DFT results

ωB97X-D3(BJ) gives gaseous GeCl2(NEtMe)⁻ (singlet, anion of: dichloro(ethylmethylamido)germanium) a center-to-ligand d_min(Ge–Cl) of 2.309 angstrom, a maximum centre-to-ligand Ge–Cl distance of 2.361 angstrom, an internuclear separation R(Ge–N) of 1.889 angstrom, a bond angle ∠(Cl–Ge–Cl) of 95 °, a smallest Cl–Ge–N valence angle of 96 ° and a max. bond angle Cl-Ge-N of 98 °.

PBE0-D3(BJ) predicts that gaseous GeCl3(NC4H8) (NC4H8: pyrrolidino) has a r_min(Ge–Cl), centre to ligand of 2.123 angstrom, a longest germanium-chlorine distance from centre to ligand of 2.144 angstrom, an interatomic distance between the central germanium atom and the nitrogen atom of the ligand of 1.794 angstrom, an intrinsic atomic orbital (IAO) charge of the central Ge atom of 1.11 e and a QTAIM atomic charge q(Ge) at the central atom of 2.03 e.

PBE0-D3(BJ) predicts that gaseous GeCl2(OiPr)2 has a r_min(Ge–Cl), centre to ligand of 2.119 angstrom, a longest germanium-chlorine distance from centre to ligand of 2.140 angstrom, an interatomic distance between the central germanium atom and the oxygen atom of the ligand of 1.742 angstrom, an intrinsic atomic orbital (IAO) charge of the central Ge atom of 1.35 e and a QTAIM atomic charge q(Ge) at the central atom of 2.25 e.

ωB97X-D3(BJ) gives gaseous GeCl3(NH2)⁻ (doublet, anion of: aminotrichlorogermane) a center-to-ligand d_min(Ge–Cl) of 2.252 angstrom, a maximum centre-to-ligand Ge–Cl distance of 2.363 angstrom, an internuclear separation R(Ge–N) of 1.848 angstrom, a smallest Cl–Ge–Cl bond angle of 99 °, a ∠(Cl–Ge–Cl)_max of 157 ° and a smallest Cl–Ge–N valence angle of 94 °.